{"formula": "HoMgSn", "sg": "I4/mmm", "xc": "r²SCAN", "shear modulus [GPa]": 42.8, "Young's modulus [GPa]": 105, "Poisson ratio": 0.22, "density [g/cm³]": 6.79, "hydrostatic bulk modulus [GPa]": 63.0, "universal anisotropy index": 0.63}
{"formula": "Br₈Li₂PaSr", "sg": "P1̄", "xc": "r2SCAN+rVV10", "sizes of spin moments (with spin-orbit coupling, Pa) [μB]": 0.89, "net spin moment (with spin-orbit coupling) [μB per formula unit]": 0.94}
{"formula": "AlGaY₄Zn₂", "sg": "R3̄m", "xc": "r²SCAN", "bulk modulus [GPa]": 68}
{"formula": "C13H13BrO3", "sg": "Cc", "xc": "r2SCAN+rVV10", "electrons per atom (filled shells, Br 4p)": 5.0, "band centre from the valence band top (filled shells, Br 4p) [eV]": -2.35}
{"formula": "C20H16Cl6N4O4", "sg": "P-1", "xc": "r2SCAN+rVV10 shifted to the HSE06 gap", "calculated onset above band gap [eV]": 0.01, "onset of direct absorption at 10 per μm [eV]": 2.55, "direct absorption at 589 nm [per μm]": 0.00, "efficiency of an ideal solar cell 0.5 μm thick by direct absorption [%]": 19.9}
{"formula": "MgRhAl11", "sg": "C2/m", "xc": "r²SCAN", "field gradient Vzz (Mg) [×10²¹ V/m²]": -0.63, "field gradient's asymmetry (Mg)": 0.44, "quadrupole coupling size (Mg) [MHz]": 3.04, "highest NQR line (Mg) [MHz]": 0.879, "field gradient Vzz (Rh) [×10²¹ V/m²]": -0.71, "field gradient's asymmetry (Rh)": 0.96}
{"formula": "PtRuSc₂", "sg": "Fm3̄m", "xc": "r²SCAN", "states at the Fermi level per eV per atom of its element (Sc 3d)": 0.15, "states at the Fermi level per eV per atom of its element (Ru 4d)": 0.23, "states at the Fermi level per eV per atom of its element (Pt 5d)": 0.16}
{"formula": "Pt₂ScZn₄", "sg": "P4₂/mnm", "xc": "r²SCAN", "electrons per atom (filled shells, Sc 3d)": 1.8, "band centre from the Fermi level (filled shells, Sc 3d) [eV]": -2.46, "electrons per atom (filled shells, Pt 5d)": 9.3, "band centre from the Fermi level (filled shells, Pt 5d) [eV]": -3.54, "electrons per atom (filled shells, Zn 3d)": 10, "band centre from the Fermi level (filled shells, Zn 3d) [eV]": -7.56}